First-principles data

Formula & Symmetry & Case & Theory & Remark & Result \\
\hline
ZrSi2 & Cmcm & C49 structure, axes c < a < b, in tension along [100], other stresses relaxed & r2SCAN meta-GGA & - & transverse strain along [010] at 1% tensile strain -0.3 %; transverse strain along [010] at 2.5% tensile strain -0.8 %; transverse strain along [010] at 5% tensile strain -1.6 %; transverse strain along [010] at 7.5% tensile strain -2.1 % \\
LiTaO3 & R3c & LiNbO3-type structure, in tension along [10-11], other stresses relaxed & r2SCAN meta-GGA & past the first instability in r2SCAN & transverse strain ε$_{⊥}$ orthogonal to [-12-10] and the load under an applied tensile strain of 10% -0.9 % \\
ZrO$_{2}$ & P2$_{1}$/c, monoclinic & baddeleyite structure, axes a < b < c, β = 99°, in tension along [100], other stresses relaxed & r2SCAN meta-GGA & - & transverse strain ε$_{⊥}$ orthogonal to [010] and the load under an applied tensile strain of 11.2% -2.6 %; transverse strain ε$_{⊥}$ orthogonal to [010] and the load under an applied tensile strain of 11.9% -2.8 %; transverse strain ε$_{⊥}$ orthogonal to [010] and the load under an applied tensile strain of 12.2% -2.8 % \\
Al$_{2}$Pt & Fm-3m, cubic & fluorite-type structure, in tension along [210], other stresses relaxed & r2SCAN meta-GGA & past the first instability in r2SCAN & transverse strain ε$_{⊥}$ orthogonal to [001] and the load under an applied tensile strain of 10% -2.9 %; transverse strain ε$_{⊥}$ orthogonal to [001] and the load under an applied tensile strain of 12.5% -3.4 %; transverse strain ε$_{⊥}$ orthogonal to [001] and the load under an applied tensile strain of 15% -4.1 %; transverse strain ε$_{⊥}$ orthogonal to [001] and the load under an applied tensile strain of 17.5% -4.6 %; transverse strain ε$_{⊥}$ orthogonal to [001] and the load under an applied tensile strain of 20% -5.1 %; transverse strain ε$_{⊥}$ orthogonal to [001] and the load under an applied tensile strain of 22.5% -5.6 % \\
Cu & Fm-3m, cubic & ordered alloy with Mg substituting for 1 of 16 Cu atoms, neutral Cu15Mg cell of symmetry Im-3m, in tension along [110], other stresses relaxed & r2SCAN meta-GGA & - & transverse strain ε$_{⊥}$ orthogonal to [001] and the load under an applied tensile strain of 1% 0.2 %; transverse strain ε$_{⊥}$ orthogonal to [001] and the load under an applied tensile strain of 2.5% 0.5 %; transverse strain ε$_{⊥}$ orthogonal to [001] and the load under an applied tensile strain of 5% 1.0 %; transverse strain ε$_{⊥}$ orthogonal to [001] and the load under an applied tensile strain of 6.2% 1.5 %; transverse strain ε$_{⊥}$ orthogonal to [001] and the load under an applied tensile strain of 7% 1.8 %; transverse strain ε$_{⊥}$ orthogonal to [001] and the load under an applied tensile strain of 7.5% 1.9 % \\
AlSb & F-43m, cubic & in tension along [110], other stresses relaxed & r2SCAN meta-GGA & - & transverse strain ε$_{⊥}$ orthogonal to [001] and the load under an applied tensile strain of 1% 0.0 %; transverse strain ε$_{⊥}$ orthogonal to [001] and the load under an applied tensile strain of 2.5% -0.1 %; transverse strain ε$_{⊥}$ orthogonal to [001] and the load under an applied tensile strain of 5% -0.1 %; transverse strain ε$_{⊥}$ orthogonal to [001] and the load under an applied tensile strain of 7.5% -0.1 %; transverse strain ε$_{⊥}$ orthogonal to [001] and the load under an applied tensile strain of 10% -0.1 %; transverse strain ε$_{⊥}$ orthogonal to [001] and the load under an applied tensile strain of 12.5% -0.1 % \\
InAs & F-43m, cubic & in tension along [211], other stresses relaxed & r2SCAN meta-GGA & - & transverse strain along [01-1] at 15% tensile strain -3.4 %; transverse strain along [01-1] at 17.5% tensile strain -3.7 %; transverse strain along [01-1] at 20% tensile strain -3.9 %; transverse strain along [01-1] at 21.2% tensile strain -3.9 %; transverse strain along [01-1] at 22.5% tensile strain -3.7 % \\
HfC & Fm-3m, cubic & in tension along [111], other stresses relaxed & r2SCAN meta-GGA & past the first instability in r2SCAN & transverse strain along [1-10] at 17.5% tensile strain -2.3 %; transverse strain along [1-10] at 20% tensile strain -2.6 %; transverse strain along [1-10] at 22.5% tensile strain -2.9 %; transverse strain along [1-10] at 25% tensile strain -3.2 %; transverse strain along [1-10] at 27.5% tensile strain -3.4 %; transverse strain along [1-10] at 30% tensile strain -3.7 % \\
Pd$_{2}$Si & P-62m, hexagonal & Fe2P-type structure, in tension along [2-1-10], other stresses relaxed & r2SCAN meta-GGA & - & transverse strain along [0001] at 13.8% tensile strain -6.2 %; transverse strain along [0001] at 14.3% tensile strain -6.6 %; transverse strain along [0001] at 15% tensile strain -7.3 %; transverse strain along [0001] at 17.5% tensile strain -9.7 % \\
GaN & F-43m, cubic & in tension along [110], other stresses relaxed & r2SCAN meta-GGA & - & transverse strain along [001] at 15% tensile strain -9.9 %; transverse strain along [001] at 17.5% tensile strain -11.7 %; transverse strain along [001] at 20% tensile strain -13.6 %; transverse strain along [001] at 22.5% tensile strain -15.4 %; transverse strain along [001] at 25% tensile strain -17.2 %; transverse strain along [001] at 27.5% tensile strain -19.0 % \\
W & Pm-3n, cubic & A15 structure, in tension along [111], other stresses relaxed & r2SCAN meta-GGA & - & transverse strain ε$_{⊥}$ orthogonal to [1-10] and the load under an applied tensile strain of 1% -0.3 %; transverse strain ε$_{⊥}$ orthogonal to [1-10] and the load under an applied tensile strain of 2.5% -0.8 %; transverse strain ε$_{⊥}$ orthogonal to [1-10] and the load under an applied tensile strain of 5% -1.6 %; transverse strain ε$_{⊥}$ orthogonal to [1-10] and the load under an applied tensile strain of 7.5% -2.4 %; transverse strain ε$_{⊥}$ orthogonal to [1-10] and the load under an applied tensile strain of 10% -3.1 %; transverse strain ε$_{⊥}$ orthogonal to [1-10] and the load under an applied tensile strain of 12.5% -3.8 % \\
NbN & Fm-3m & under a constant hydrostatic pressure of 8 GPa, in tension along [111], other stresses relaxed, stress and strain counted from the hydrostatic state & r2SCAN meta-GGA & in r2SCAN the structure is unstable, or nearly so, even before it's strained & transverse strain ε$_{⊥}$ orthogonal to [1-10] and the load under an applied tensile strain of 11.2% -4.2 %; transverse strain ε$_{⊥}$ orthogonal to [1-10] and the load under an applied tensile strain of 12.5% -4.7 %; transverse strain ε$_{⊥}$ orthogonal to [1-10] and the load under an applied tensile strain of 15% -5.5 %; transverse strain ε$_{⊥}$ orthogonal to [1-10] and the load under an applied tensile strain of 17.5% -6.1 %; transverse strain ε$_{⊥}$ orthogonal to [1-10] and the load under an applied tensile strain of 20% -6.7 %; transverse strain ε$_{⊥}$ orthogonal to [1-10] and the load under an applied tensile strain of 22.5% -7.1 % \\
CrSi2 & P6222 & C40 structure, in tension along [2-1-10], other stresses relaxed & r2SCAN meta-GGA & - & transverse strain along [0001] at 1% tensile strain -0.2 %; transverse strain along [0001] at 2.5% tensile strain -0.6 %; transverse strain along [0001] at 5% tensile strain -1.1 %; transverse strain along [0001] at 7.5% tensile strain -1.6 %; transverse strain along [0001] at 10% tensile strain -2.2 %; transverse strain along [0001] at 12.5% tensile strain -2.7 % \\
ZnO & P63mc & wurtzite structure, under a constant hydrostatic pressure of 4 GPa, in tension along [2-1-10], other stresses relaxed, stress and strain counted from the hydrostatic state & r2SCAN meta-GGA & - & transverse strain ε$_{⊥}$ orthogonal to [0001] and the load under an applied tensile strain of 15% -9.1 %; transverse strain ε$_{⊥}$ orthogonal to [0001] and the load under an applied tensile strain of 15.4% -9.4 %; transverse strain ε$_{⊥}$ orthogonal to [0001] and the load under an applied tensile strain of 15.8% -9.8 %; transverse strain ε$_{⊥}$ orthogonal to [0001] and the load under an applied tensile strain of 17.5% -11.1 % \\
NiSi$_{2}$ & Fm-3m, cubic & fluorite-type structure, in tension along [110], other stresses relaxed & r2SCAN meta-GGA & - & transverse strain ε$_{⊥}$ orthogonal to [001] and the load under an applied tensile strain of 15% -1.3 % \\
BP & F-43m, cubic & in tension along [111], other stresses relaxed & r2SCAN meta-GGA & - & transverse strain along [1-10] at 15% tensile strain -0.6 %; transverse strain along [1-10] at 17.5% tensile strain -0.6 % \\
Si$_{3}$N$_{4}$ & P31c, trigonal & α-Si3N4-type structure, in tension along [0001], other stresses relaxed & r2SCAN meta-GGA & - & transverse strain along [1-100] at 1% tensile strain -0.2 %; transverse strain along [1-100] at 2.5% tensile strain -0.5 %; transverse strain along [1-100] at 5% tensile strain -1.1 %; transverse strain along [1-100] at 7.5% tensile strain -1.6 %; transverse strain along [1-100] at 10% tensile strain -2.2 %; transverse strain along [1-100] at 12.5% tensile strain -2.7 % \\
Mo & Im-3m, cubic & ordered alloy with Si substituting for 1 of 16 Mo atoms, neutral Mo15Si cell of symmetry Pm-3m, in tension along [100], other stresses relaxed & r2SCAN meta-GGA & - & transverse strain along [010] at 15% tensile strain -4.6 % \\
GaSb & F-43m, cubic & in tension along [110], other stresses relaxed & r2SCAN meta-GGA & - & transverse strain ε$_{⊥}$ orthogonal to [001] and the load under an applied tensile strain of 15% 0.1 %; transverse strain ε$_{⊥}$ orthogonal to [001] and the load under an applied tensile strain of 17.5% 0.2 %; transverse strain ε$_{⊥}$ orthogonal to [001] and the load under an applied tensile strain of 20% 0.3 %; transverse strain ε$_{⊥}$ orthogonal to [001] and the load under an applied tensile strain of 20.6% 0.3 %; transverse strain ε$_{⊥}$ orthogonal to [001] and the load under an applied tensile strain of 21.2% 0.4 %; transverse strain ε$_{⊥}$ orthogonal to [001] and the load under an applied tensile strain of 22.5% 0.5 % \\
AlMo$_{3}$ & Pm-3n, cubic & Cr3Si-type structure, in tension along [110], other stresses relaxed & r2SCAN meta-GGA & - & transverse strain ε$_{⊥}$ orthogonal to [001] and the load under an applied tensile strain of 1% -0.4 %; transverse strain ε$_{⊥}$ orthogonal to [001] and the load under an applied tensile strain of 2.5% -0.9 %; transverse strain ε$_{⊥}$ orthogonal to [001] and the load under an applied tensile strain of 5% -1.8 %; transverse strain ε$_{⊥}$ orthogonal to [001] and the load under an applied tensile strain of 7.5% -2.6 %; transverse strain ε$_{⊥}$ orthogonal to [001] and the load under an applied tensile strain of 10% -3.3 %; transverse strain ε$_{⊥}$ orthogonal to [001] and the load under an applied tensile strain of 12.5% -4.1 % \\
Ru & Fm-3m & under a constant hydrostatic tension of 2 GPa, in tension along [100], other stresses relaxed, stress and strain counted from the hydrostatic state & r2SCAN meta-GGA & - & transverse strain ε$_{⊥}$ orthogonal to [010] and the load under an applied tensile strain of 1% -0.3 %; transverse strain ε$_{⊥}$ orthogonal to [010] and the load under an applied tensile strain of 2.5% -0.8 %; transverse strain ε$_{⊥}$ orthogonal to [010] and the load under an applied tensile strain of 5% -1.5 % \\
BAs & F-43m & in compression along [100], other stresses relaxed & r2SCAN meta-GGA & - & transverse strain perpendicular to the loading direction and to [010] at 24% compressive strain 9.1 %; transverse strain perpendicular to the loading direction and to [010] at 26% compressive strain 10.3 %; transverse strain perpendicular to the loading direction and to [010] at 28% compressive strain 11.5 %; transverse strain perpendicular to the loading direction and to [010] at 30% compressive strain 12.7 % \\
SiC & P6$_{3}$mc, hexagonal & 6H polytype, in tension along [2-1-10], other stresses relaxed & r2SCAN meta-GGA & - & transverse strain ε$_{⊥}$ orthogonal to [0001] and the load under an applied tensile strain of 30% -7.3 %; transverse strain ε$_{⊥}$ orthogonal to [0001] and the load under an applied tensile strain of 32.5% -8.2 %; transverse strain ε$_{⊥}$ orthogonal to [0001] and the load under an applied tensile strain of 35% -9.0 %; transverse strain ε$_{⊥}$ orthogonal to [0001] and the load under an applied tensile strain of 37.5% -9.9 % \\
MgAl2O4 & Fd-3m & spinel structure, in tension along [111], other stresses relaxed & r2SCAN meta-GGA & - & transverse strain along [1-10] at 15% tensile strain -1.6 %; transverse strain along [1-10] at 17.5% tensile strain -1.5 %; transverse strain along [1-10] at 20% tensile strain -1.3 %; transverse strain along [1-10] at 22.5% tensile strain -1.0 %; transverse strain along [1-10] at 25% tensile strain -0.8 % \\
Si & Fd-3m, cubic & ordered alloy with N substituting for 1 of 16 Si atoms, neutral Si15N cell of symmetry R3m, in tension along [111], other stresses relaxed & r2SCAN meta-GGA & run without spin, though a magnetic state lies lower at the highest stress; the cell distorts with no load, and only one orientation of that was followed & transverse strain along [1-10] at 1% tensile strain -0.1 %; transverse strain along [1-10] at 2.5% tensile strain -0.4 %; transverse strain along [1-10] at 5% tensile strain -0.7 %; transverse strain along [1-10] at 7.5% tensile strain -0.9 %; transverse strain along [1-10] at 10% tensile strain -1.2 %; transverse strain along [1-10] at 12.5% tensile strain -1.3 % \\